With DD-PBE0 on HSE06 geometries, we obtain for Ga incorporated on the Al sublattice next to Mg incorporated on the Al sublattice in α-Al₂O₃ (charge 0, spin 1/2, about C1 symmetry, nucleus: Al with 6 O at 1.83 to 2.01 Å, 1.84 Å from the atom with the most spin) (remark: the isotropic part lacks core polarization) a ²⁷Al Fermi contact coupling A_iso of -25.7 MHz and a ²⁷Al anisotropic hyperfine constant b (A∥ = a + 2b) of 1.16 MHz.
Calculations on Si incorporated on the Al sublattice next to Zr incorporated on the Al sublattice in w-AlN (charge 0, spin 1, about C1 symmetry, nucleus: Al with 4 N at 1.84 to 1.90 Å, 3.22 Å from the atom with the most spin) with HSE06 (remark: the isotropic part lacks core polarization) yield a ²⁷Al Fermi contact coupling A_iso of 11.3 MHz and a ²⁷Al anisotropic hyperfine constant b (A∥ = a + 2b) of 0.77 MHz.